| crystal | symmetry | case | method | remark | result | measured |
|---|---|---|---|---|---|---|
| Hg1 O4 Y2 | Fd-3m, no. 227 | - | PBE | - | magnetization M 0.00 μB/atom | - |
| V4Os2BeGa | Pm | - | r²SCAN | - | formation energy -0.34 eV per atom | - |
| Cr1 H1 O2 | Pa-3, no. 205 | - | r2SCAN+rVV10 | - | ρ 4.80 g/cc; energy relative to the most stable decomposition products 92 meV/atom; cohesive energy per atom 4.84 eV per atom | Cr1 H1 O2 (bracewellite, Pnma): density = 4.47 g/cm³ (single crystal) |
| Ba1 S1 | F-43m, no. 216 | - | r2SCAN+rVV10 | - | magnetization M 0.00 μB/atom | - |
| Ba1 F4 Fe1 | I4/mcm, no. 140 | - | r2SCAN+U | - | calculated direct band gap 3.65 eV | - |
| Ag1 H6 La1 Sr1 | I4mm, no. 107 | - | r2SCANh | - | calculated band gap Eg 1.61 eV | - |
| Li2BaZnAs2 | C2/m | - | PBE | - | V/N 22.2 A^3/atom | - |
| Br1 O1 Tb1 | P4/nmm, no. 129 | - | PBE | 4f levels left out | calculated direct band gap 4.56 eV | - |
| NaBF4 | Pmn21 | - | r²SCAN | - | bulk modulus B 25 GPa | - |
| Cu1 S3 Tl1 Zr1 | Cmcm, no. 63 | without spin polarization | r²SCAN | - | formation energy -1.18 eV per atom | - |
| B2 C1 Mn2 Mo1 | Cmmm, no. 65 | - | PBE | - | ρ 7.37 g/cc; energy relative to the most stable decomposition products 22 meV/atom; cohesive energy per atom 6.10 eV per atom; total DOS at the Fermi energy 0.48 per eV per atom | - |
| monoclinic HfO2 | - | without spin polarization | r2SCAN+U | - | ρ 10.10 g/cc | HfO2 (monoclinic, baddeleyite type, P21/c): density = 10.108 g/cm³ (298 K, X-ray density) |
| Br13 Mn7 | P3, no. 143 | - | r2SCAN+U+rVV10 | - | maximum on-site magnetic moment 4.54 Bohr magnetons; spontaneous magnetization 0.52 T; energetic preference for ferromagnetism over the lowest-lying alternative ordering -12 meV per magnetic atom | - |
| Co1 O1 | P63/mmc, no. 194 | - | HSE06 | - | formation energy -1.36 eV per atom | Co1 O1 (Fm-3m): formation enthalpy = -237.9 kJ/mol |
| Y2BiO3Br3 | C2/m | - | HSE06 | - | calculated direct band gap 4.36 eV | - |
| C4 Cl3 N3 O2 | C2/m, no. 12 | - | r2SCAN+D4 | - | ρ 1.77 g/cc; energy relative to the most stable decomposition products 94 meV/atom | - |